Simulation summary

BaTiOF4 (Pbcm), Ti 2p XPS peak, reference: titanium, in space group 194 by r2SCAN => VBM-referenced binding energy (BE) 455.72 eV, core-level shift 1.92 eV, core-level binding energy shift due to initial-state effects -0.62 eV, final-state screening contribution to the chemical shift 2.55 eV